First-principles data

| compound | space group | system | theory | remark | result |
|---|---|---|---|---|---|
| Y2AuO4 | I4/mmm | - | r2SCAN meta-GGA | - | EFG tensor eigenvalue Vzz for Au 41.8 ×10²¹ V/m²; asymmetry parameter η of the Au EFG tensor 0.00; unsigned quadrupole coupling constant (QCC) of Au 552 MHz; highest NQR transition frequency for Au 276 MHz |
| ZnCa2O3 | Cmc2_1 | Al(Zn) defect, in the growth that favours it most | r2SCAN with HSE06 band edges | - | formation energy ΔEf with the Fermi level at the center of the bandgap -0.66 eV |
| Ga2CuAsS2 | I-4m2 | Co(Cu) defect | HSE06 hybrid DFT | - | trap level Et − Ev (0/+) 1.01 eV; trap depth Ec − Et (0/+) 0.16 eV |
| Al3AuPd4La2 | P-4m2 | - | r2SCAN meta-GGA | - | EFG tensor eigenvalue Vzz for Au 6.47 ×10²¹ V/m²; asymmetry parameter η of the Au EFG tensor 0.00 |
| In0.1875Al0.625Ga0.1875N/In0.1875Al0.8125N, (0001) orientation, at the in-plane lattice constant of GaN | - | - | HSE06+SOC | the electron barrier from the first layer into the second missed its lab check | CBO (second layer − the first layer) 0.215 eV; calculated bandgap of the second layer 3.908 eV |
| C5H9GdN2O8 | C2221 | - | r2SCAN+SOC | - | Gd orbital moment for magnetization along the a axis 0.014 μB; Gd orbital moment for magnetization along the b axis 0.014 μB |
| BaSrTi2O6(110) [I4mm] [perovskite (100)]/BaCO3(101) [Pnma] interface | - | - | r2SCAN+rVV10 | - | dipole-induced potential shift at the interface 1.41 eV |
| PtTeS on MoS2 | - | - | r2SCAN+rVV10 | - | interface dipole (ID) 0.11 eV |
| HfSi2(010) [Cmcm]/AlN(11-20) [P6_3mc] interface | - | - | r2SCAN+rVV10 | - | dipole-induced potential shift at the interface 1.11 eV |
| Fm-3m DyH2(110) on R3m GeTe(11-20) | - | - | r2SCAN+rVV10 with HSE06 band edges | this method failed a lab check: a barrier's change between two metals on one substrate; 4f levels left out | EF − Ev at the interface 0.31 eV |
| IrYSi2 | Cmcm | - | r2SCAN meta-GGA | - | EFG tensor eigenvalue Vzz for Ir 4.73 ×10²¹ V/m²; asymmetry parameter η of the Ir EFG tensor 0.32; unsigned quadrupole coupling constant (QCC) of Ir 93.2 MHz; highest NQR transition frequency for Ir 47.4 MHz |
| GaGeSe | R-3m | conduction electrons | HSE06+SOC | - | thermopower S with 1e+20 carriers/cm³ at room temperature -56 μV K⁻¹ |
| amorphous Ti0.8Pr0.2O1.9 on GaN | - | - | r2SCAN with hybrid band edges | a learned potential made the glass; 4f levels left out; this method missed its lab check | valence-edge offset (barrier for holes) 0.916 eV |
| GaAs(100) [F-43m]/Pb2ZrTiO6(110) [I4mm] [perovskite (100)] interface | - | - | r2SCAN+rVV10 with HSE06 band edges | - | VBO (film − the substrate) 1.94 eV; CBO (film − the substrate) 0.14 eV |
| ZnCoTi | Cmcm | - | r2SCAN meta-GGA | The state that began with all its spins parallel has lost its moments, and lies 3.9 meV per spin above this order in r2SCAN, which is far less than parallel spins do in the model. So its spins don't follow the model, and none of these values can be relied on | Néel temperature TN 114 K; T_MFA 157 K; Weiss temperature θW -92 K; magnon energy bandwidth 145 meV; spin-wave velocity along the fastest direction 45 km/s |
| IrRh3Sr8O16 | I-4 | - | r2SCAN meta-GGA | - | Fermi-level DOS including spin-orbit effects 0.28 per eV per atom |
| GaNiCaSr | R3m | - | r2SCAN+rVV10 | - | modulus of elasticity in shear 4.3 GPa; elastic modulus (E) 12.1 GPa; universal elastic anisotropy (AU) 5.7 |
| PmCe3Na4S8 | R-3m | - | r2SCAN shifted to the HSE06 gap | - | static index of refraction (electronic only) 2.07; ion-clamped dielectric constant 4.29; n at 589 nm 2.14; static electronic birefringence 0.115; birefringence (λ = 589 nm) 0.137; reciprocal dispersive power 19 |
| UY3Tl3Se8 | R-3m | - | r2SCAN+rVV10 | - | Bader partial charge averaged over Tl sites 0.59 e; Bader partial charge averaged over Y sites 1.95 e; Bader partial charge averaged over U sites 1.98 e; Bader partial charge averaged over Se sites -1.20 e |
| Sn2BaS5 | Pccn | - | r2SCAN+SOC | - | equilibrium electron-hole pair density of the undoped crystal at 900 K 1.4e+15 cm⁻³ |
| pyrochlore Ni2Hg2OF6 | - | - | r2SCAN+U | - | unsigned quadrupole coupling constant (QCC) of Ni 0.629 MHz; highest NQR transition frequency for Ni 0.319 MHz |
| Mn7FeO10Cl3 | Fm-3m | - | r2SCAN meta-GGA | - | Weiss temperature θW -330 K |
| SrAg2O4 | I41/a | holes | HSE06+SOC | The holes are so heavy that they may hop rather than move in bands, which the calculation assumes | thermopower S with 1e+18 carriers/cm³ at 600 K 836 μV K⁻¹; thermopower S with 1e+19 carriers/cm³ at 600 K 638 μV K⁻¹; thermopower S with 1e+20 carriers/cm³ at 600 K 439 μV K⁻¹; thermopower S with 1e+21 carriers/cm³ at 600 K 242 μV K⁻¹ |
| PbSe(111) [Fm-3m]/Fe2O3(0001) [R-3c] interface | - | - | r2SCAN+rVV10 with HSE06 band edges | this method missed its lab check | CBO (film − the substrate) -0.71 eV |